DFT results

Task: estimate the r2SCAN (on a learned potential's structures, which DFT didn't relax again where its forces were small, with any size correction from that potential's own relaxations) result for sodium magnesium hydride (Na$_3$MgH$_5$) in P4/mbm (ion: H, by: vacancy, directions: 1).
Answer: H vacancy migration barrier 0.14 eV

Task: estimate the r2SCAN (on a learned potential's structures, which DFT didn't relax again where its forces were small, with any size correction from that potential's own relaxations) result for barium magnesium hydride (Ba$_2$MgH$_6$) in P-3m1 (ion: H, by: vacancy, directions: 1).
Answer: H vacancy migration barrier 0.32 eV